First-principles data

AgInTe2 [Pna21, no. 33] was studied in HSE06 + SOC, where its thermoelectric power of the undoped crystal at 600 K with density-of-states scattering equals -716 uV/K and its thermoelectric power of the undoped crystal at 900 K with density-of-states scattering equals -476 uV/K.
N-type carriers in SnO [Pca21, no. 29] was studied in r²SCAN + SOC, where its S (300 K, doping 1e+18 cm⁻³) equals -496 uV/K, its S (300 K, doping 1e+19 cm⁻³) equals -302 uV/K, its S (300 K, doping 1e+20 cm⁻³) equals -144 uV/K and its S (300 K, doping 1e+21 cm⁻³) equals -53 uV/K.
Ag3PO4 [R3c, no. 161] was studied in r2SCAN meta-GGA, where its vibrational frequency with the highest IR intensity equals 975 1/cm, its infrared intensity IIR of the strongest IR-active phonon equals 1857 km/mol, its ΣI_IR equals 4051 km/mol and its ωLO,max equals 1030 1/cm.
La3CuGeSe7 [P63] was studied in r²SCAN and r²SCAN+rVV10 (remark: signs depend on the cell's orientation), where its 51 component of the linear electro-optic tensor r equals 1.00 pm/V, its 13 component of the linear electro-optic tensor r equals 0.84 pm/V, its 33 component of the linear electro-optic tensor r equals -0.23 pm/V and its 41 component of the linear electro-optic tensor r equals -0.16 pm/V.
Within r2SCAN meta-GGA, beta-SiB3 is found to have a vibrational frequency with the highest IR intensity of 911 1/cm, an infrared intensity IIR of the strongest IR-active phonon of 216 km/mol, a ΣI_IR of 644 km/mol and an ωLO,max of 1080 1/cm.
Within r²SCAN+U, monoclinic Li2FeSiO4 [P21/c, no. 14] (temp. 600 K) is found to have a κ_lat of 4.2 W/(m K), a κ_lat without phonon-isotope scattering of 4.2 W/(m K), a κL at 100 nm grain size of 3.2 W/(m K), a thermal diffusivity α (lattice only) of 1.2 mm²/s, a constant-volume heat capacity of 3.54 MJ/(m³ K) and a Cv-weighted anharmonic phonon linewidth as % of frequency of 3.7.
Sc3Ni2Ga [P4/mmm, no. 123] was studied in r2SCAN meta-GGA, where its electron-phonon coupling strength equals 0.42, its partial λ of the lowest three phonon branches relative to λ_tot equals 46 %, its Tc equals 0.33 K, its anisotropic superconducting transition temperature equals 0.39 K, its Tc^McMillan equals 0.39 K and its Tc (Allen-Dynes) equals 0.39 K.
Holes in ZrAs2O7 [C2/c, no. 15] was studied in r²SCAN + SOC, where its S (300 K, doping 1e+18 cm⁻³) equals 690 uV/K, its S (300 K, doping 1e+19 cm⁻³) equals 492 uV/K, its S (300 K, doping 1e+20 cm⁻³) equals 296 uV/K and its S (300 K, doping 1e+21 cm⁻³) equals 122 uV/K.